DFT results

Si(110), with one H on each top Si atom, after replacing 4.8 H per nm² by Cl, 1.25 nm² cell by r²SCAN+rVV10 → mean net atomic charge (Bader) before modification, surface Si that gains 1 added Cl neighbours 0.67 e, mean Bader charge of surface Si bonded to 1 added Cl, after modification 0.57 e, mean Si–Si back-bond length before modification, for back bonds that stay intact, surface Si bonded to 1 of the added Cl 2.346 angstrom, mean bond distance from surface Si carrying 1 added Cl to its back-bonded Si neighbors, intact bonds, after modification 2.339 angstrom